DFT results

According to DFT (r2SCAN), C2SiTaTi2 (space group P3m1, trigonal) (+3% shear, axes [1-100] and [11-20]) (remark: doubtful: the average over energy may be far from the value at the Fermi level itself, and can even change the other way) has a density of states within about 0.4 eV of the Fermi energy of 0.321 states/eV per atom.
At the DFT (r2SCAN) level, MoO8V3 (space group C2/m, monoclinic) ((001) plane strained biaxially by +1.5%) shows a density of states within about 0.4 eV of the Fermi energy of 0.429 states/eV per atom, a spin polarisation near the Fermi level of 95.56 %, a maximum local spin moment of 1.229 Bohr magnetons, an energy difference ΔE with respect to the unstrained lattice of 4.245 meV per atom and a mean in-plane stress (negative in compression) of 4.505 GPa.
At the DFT (r2SCAN) level, Al12Hf3Sc (space group P4mm, tetragonal) shows a density of states within about 0.4 eV of the Fermi energy of 0.267 states/eV per atom.
According to DFT (PBE), ordered Hf0.5Zr0.5N (space group P4/nmm, tetragonal) ((110) plane strained biaxially by -1.2%) has a density of states within about 0.4 eV of the Fermi energy of 0.294 states/eV per atom.
According to DFT (r2SCAN), C2CrTa (space group R-3m, rhombohedral) (ferromagnetic order) has a density of states within about 0.4 eV of the Fermi energy of 0.317 states/eV per atom, a spin polarisation near the Fermi level of 30.51 % and a maximum local spin moment of 2.357 Bohr magnetons.
According to DFT-LDA, TiWNb5Ru7 (space group Amm2) has a density of states within about 0.4 eV of the Fermi energy of 0.944 states/eV per atom.
According to DFT (PBE), HfN6Ti2Zr3 (space group P-3m1, trigonal) has a density of states within about 0.4 eV of the Fermi energy of 0.343 states/eV per atom.
According to DFT (PBEsol), HfZr4TiN6 (space group Cm) (-3.6% biaxial strain in the (100) plane) has a density of states within about 0.4 eV of the Fermi energy of 0.289 states/eV per atom.
According to vdW-DF-cx, IrMn (space group C2/m, monoclinic) has a density of states within about 0.4 eV of the Fermi energy of 0.931 states/eV per atom and a maximum local spin moment of 2.573 Bohr magnetons.
At the DFT (PBE) level, C7Nb4Ta3 (space group C2/m, monoclinic) shows a density of states within about 0.4 eV of the Fermi energy of 0.339 states/eV per atom.
According to DFT (PBEsol), Ni3PtSi4Ti4 (space group Pm, monoclinic) has a density of states within about 0.4 eV of the Fermi energy of 0.508 states/eV per atom.
At the revPBE level, ordered Hf0.5Zr0.5C (space group Imma, orthorhombic) shows a density of states within about 0.4 eV of the Fermi energy of 0.152 states/eV per atom.
At the DFT-LDA level, VO2 (space group Pmc21) (remark: not the ground state) shows a density of states within about 0.4 eV of the Fermi energy of 0.886 states/eV per atom and a maximum local spin moment of 0.754 Bohr magnetons.
At the DFT-LDA level, ReSe6Te2W3 (space group Pmm2, orthorhombic) shows a density of states within about 0.4 eV of the Fermi energy of 0.231 states/eV per atom.
At the DFT (PBE) level, C2SiW (space group Pm, monoclinic) (uniaxial [010] strain of +1.5%) shows a density of states within about 0.4 eV of the Fermi energy of 0.353 states/eV per atom, an energy difference ΔE with respect to the unstrained lattice of 2.172 meV per atom and a uniaxial stress (+ tensile, − compressive) of 4.117 GPa.
At the DFT (PBE) level, C2Nb2TaW (space group P3m1, trigonal) ((0001) plane strained biaxially by -3%) shows a density of states within about 0.4 eV of the Fermi energy of 0.391 states/eV per atom, an energy difference ΔE with respect to the unstrained lattice of 42.12 meV per atom and a mean in-plane stress (negative in compression) of -16.98 GPa.
According to DFT (PBE), As3Mn4PPb4 (space group Pmm2, orthorhombic) (at the lattice parameters of Na4Mn4PAs3) has a density of states within about 0.4 eV of the Fermi energy of 0.795 states/eV per atom, a spin polarisation near the Fermi level of -1.03 % and a maximum local spin moment of 2.535 Bohr magnetons.
At the DFT (r2SCAN) level, GaMn3N (space group Pm-3m, cubic) (non-spin-polarized) shows a density of states within about 0.4 eV of the Fermi energy of 1.315 states/eV per atom.
According to DFT (PBE), Mo3ReS8 (space group P-6m2, hexagonal) (pressure: 0.5 GPa) has a density of states within about 0.4 eV of the Fermi energy of 0.255 states/eV per atom.
According to DFT (r2SCAN), Ta5Pt3Si8 (space group Pm) (+0.75% biaxial strain in the (001) plane) has a density of states within about 0.4 eV of the Fermi energy of 0.371 states/eV per atom, an energy difference ΔE with respect to the unstrained lattice of 1.168 meV per atom and a mean in-plane stress (negative in compression) of 1.698 GPa.
At the DFT (PBE) level, C4DyLaRu6 (space group P6/mmm, hexagonal) ((11-20) plane strained biaxially by +3.6%, remaining dimensions unchanged) shows a density of states within about 0.4 eV of the Fermi energy of 0.785 states/eV per atom, a spin polarisation near the Fermi level of -38.93 %, a maximum local spin moment of 4.679 Bohr magnetons and a mean in-plane stress (negative in compression) of 17.32 GPa.
At the DFT-LDA level, HfO6RuSr2 (space group P4/mbm, tetragonal) shows a density of states within about 0.4 eV of the Fermi energy of 0.360 states/eV per atom.
According to DFT (PBEsol), HfN6W5 (space group P-31m, trigonal) has a density of states within about 0.4 eV of the Fermi energy of 0.428 states/eV per atom.
At the DFT (r2SCAN) level, Ti5VC6 (space group C2/m) shows a density of states within about 0.4 eV of the Fermi energy of 0.229 states/eV per atom.